Computed values

| compound | symmetry | functional | result |
|---|---|---|---|
| Sr2Ga2Sn3 | Cmcm | DFT (r2SCAN) | states at the Fermi level 0.43 per eV per atom |
| CmAsO3 | No. 11 | DFT (r2SCAN) | electron mass (along b) 1.1 m_e; electron mass (at 22° from the normal to the bc plane) 1.1 m_e; electron mass (at 8° from [10−1]) 2.1 m_e |